Simulation summary

H2 adsorbed on Cu(100), with half a layer of Cl in fourfold hollows (c(2×2)) (cell footprint 1.01 nm²) was studied in transition-state theory on optB88-vdW//r²SCAN+rVV10 (remark: not checked against measurements), where its log10 of the rate constant for non-dissociative desorption in s⁻¹ at 150 °C equals 11.8, its log10 of the rate constant for non-dissociative desorption in s⁻¹ at 250 °C equals 11.8, its log10 of the rate constant for non-dissociative desorption in s⁻¹ at 350 °C equals 11.7 and its log10 of the rate constant for non-dissociative desorption in s⁻¹ at 450 °C equals 11.7. A surface Zr atom (bonded to 6 O; 1.4 Å below the adsorbate-free surface's top heavy atom) beside the adsorbed product of the step O-H* + O-Hf(C5H5)(NMe2)2* → (O)2Hf(C5H5)(NMe2)* + HNMe2 (earlier: HfCp(NMe2)3 binds at O-H and loses NMe2 as HNMe2) on hydroxylated monoclinic ZrO$_2$ (-111) facet with 4.5 μ-OH groups per nm² (adsorbed at a surface density of 0.75 × 10¹⁴ per cm²) was studied in r²SCAN ΔSCF on r²SCAN+rVV10 geometries (remark: its lab check passed, but had no case like this; its calibration, in a metal, may not carry over; the product may have lower forms; less sure for a transition metal in a compound), where its BE(Zr 3d5/2) relative to E$_{vac}$ of the surface prior to adsorption (single-line experimental calibration) equals 186.41 eV. A Be$_\text{Pb}$ center in antiferroelectric lead(II) zirconate (4-fold oxygen-coordinated 4g site, mean bond distance 2.50 Å) was studied in r²SCAN with HSE06 band edges (remark: a lower state may be missing; may be too deep; such peaks were too low in GaN), where its emission maximum assuming radiative hole capture by a center of charge -2 equals 2.56 eV. Within LAK + Landauer transport, interstitial O at the 31° (-5 -3 4)/(-3 2 1) asymmetric grain boundary in θ-CuAl$_2$ (MLFF-screened site, rank 63 out of 88 counting from the most stable, areal solute concentration 0.91 atoms/nm²) (remark: the same calculation in r2SCAN missed its lab check on pure metals' clean boundaries) is found to have an excess specific resistance relative to the clean boundary of 0.116 fΩ m², a RA product of 1.15 fΩ m², a ⟨R⟩ for electrons impinging from the (-5 -3 4) grain of 52.4 %, a ⟨R⟩ for electrons impinging from the (-3 2 1) grain of 50.9 % and a specific Landauer conductance (per unit area) of 0.4492 ×10¹⁵ S/m².